Computed values

According to HSE06 hybrid DFT, Cu2ZnSiSe2S2 (C2) has a HSE06 electron effective mass along the heaviest direction of 0.24 m_e, a smallest HSE06-calculated vertical energy difference between the electron band and the next band near the CB edge of 0.45 eV, an assured m*_DOS,e (HSE06) of 0.21 m_e and a smallest HSE06 direct gap between the first and second conduction bands near the band edge (up to 5 eV) of 0.45 eV.